BaV3O8 (P21/m) by GGA-PBEsol -> calculated VBM–CBM gap 0.2 eV
strontium manganese chloride (SrMnCl4) (P2/m), spin spiral, turn angle 120° by HSE -> calculated VBM–CBM gap 5.0 eV
Fe-Co-Ga compound Fe3Co4Ga (P4/mmm) by GGA-PBEsol -> crystal density 8.831 g cm⁻³, mean nearest-neighbour (NN) spacing 2.418 angstrom, lattice parameter a 5.619 angstrom, lattice constant c 2.817 angstrom, average Fe-site bond length (8 nearest neighbors) 2.424 angstrom
NbS2 (R-3m), -2% uniaxial strain along [11-20] by HSE06+D3(BJ) -> volume 18 Å3/atom